DFT results

r²SCAN predicts that the Rb2BaAu4 (100) surface (I-42d) has a surface energy of 0.3 J/m².